Q: What does an estimate of Eu²⁺'s light (r2SCAN+U ΔSCF and a learned potential's force constants, scaled to measurement) give for cubic perovskite RbMgF$_3$?
A: The estimated energy of the Eu(II) 5d → 4f emission transition is 3.74 eV.

Q: What does an estimate of Eu²⁺'s light (r2SCAN+U ΔSCF and a learned potential's force constants, scaled to measurement) give for hexagonal BaBr$_2$ (space group P$\bar{6}$2m)?
A: The estimated energy of the Eu(II) 5d → 4f emission transition is 3.04 eV.

Q: What does an estimate of Eu²⁺'s light (r2SCAN+U ΔSCF and a learned potential's force constants, scaled to measurement) give for tetragonal RbBF$_4$ (space group P4$_2$/nmc)?
A: The estimated energy of the Eu(II) 5d → 4f emission transition is 3.59 eV.

Q: What does an estimate of Eu²⁺'s light (r2SCAN+U ΔSCF and a learned potential's force constants, scaled to measurement) give for CaSiN2 (space group P212121)?
A: The estimated energy of the Eu(II) 5d → 4f emission transition is 2.03 eV.